Calculated properties

[PET-OMAD-S (machine-learned potential)] In2Ga2P3As (11-20) (R3m, #160), 6.1 Å film: γ_surf = 0.68 J/m2
[PBE] Mo2Fe (0 0 1) (Fmmm, #69), 12.9 Å film: mean nearest-neighbor separation = 2.591 angstrom, film thickness t from the outermost nuclear positions = 10.56 angstrom, shortest interatomic distance = 2.575 angstrom